At the r2SCAN + T-matrix and Boltzmann transport level, a Cr-on-Zn substitution in zinc oxide (ZnO) (defect charge +2, spin moment 2 μB, concentration 1·10²⁰ cm⁻³, neglecting scattering by free electrons and holes) (remark: this method missed its lab check on dopants that give free carriers; leaves out scattering by the defect's spin or reorientation) shows a mean phonon-defect scattering rate from the mass change alone (1.5 THz) of 0.039 ns⁻¹, a mean phonon-defect scattering rate from the mass change alone (2 THz) of 0.14 ns⁻¹, a mean phonon-defect scattering rate from the mass change alone (3 THz) of 1.8 ns⁻¹ and a mean phonon-defect scattering rate from the mass change alone (4 THz) of 3.7 ns⁻¹. At the PBEsol (partly with r2SCAN force constants) + T-matrix and Boltzmann transport level, Au on Ga's site in β-Ga2O3 (space group C2/m) (octahedral Ga site, neutral, 1e20 defects/cm³) (remark: the same calculation in r2SCAN missed its lab check; the longest shear waves are probably too slow) shows a mean phonon-defect scattering rate from the mass change alone (1 THz) of 0.38 ns⁻¹.